Computed values

Sn$_{4}$PdCo$_{2}$ (R$\bar{3}$m, #166); r2SCAN; C12 73.5 GPa
Hf4ZnAlC2 (P-6m2); r2SCAN; C44 72.9 GPa
RhNiLaAsP (P4/nmm, #129); r2SCAN; C12 92.8 GPa; C66 48.1 GPa
FeYB (P4/nmm, #129); r²SCAN+rVV10 (remark: elastically unstable); C11 129 GPa; C12 148 GPa; C13 56.2 GPa; C33 103 GPa; C44 53.2 GPa; C66 108 GPa
SnPdRhLaAs (P4/nmm, #129); r2SCAN; C44 20.6 GPa
Y$_{5}$CTe$_{4}$ (I4, #79); r²SCAN+rVV10; C33 103 GPa
LaRhSn5 (P4/mmm); r2SCAN; C44 12.6 GPa
GaBa$_{5}$I$_{5}$ (C2/m, #12); r²SCAN+rVV10; C25 0.0 GPa
CuCo$_{4}$Zr (F$\bar{4}$3m, #216); r2SCAN; C44 47.7 GPa
NiSrN (P4$_{2}$/mmc, #131); r2SCAN; C11 239 GPa; C12 37.6 GPa; C13 55.4 GPa; C33 153 GPa; C44 39.1 GPa; C66 28.8 GPa
CoNi (C2/m); r2SCAN; C46 1.9 GPa
Sn$_{2}$Y$_{5}$Ge$_{2}$ (Cmce, #64); r2SCAN; C66 11.5 GPa